An Ir_i center in monoclinic HfO2 (charge +2, spin 1/2, about Ci symmetry, nucleus: Hf with 7 O at 2.02 to 2.29 Å, 4.73 Å from the atom with the most spin, mean of 2 alike) was studied in PBEsol on HSE06 geometries, where its Voronoi atomic spin population ρ equals 0.009 electrons.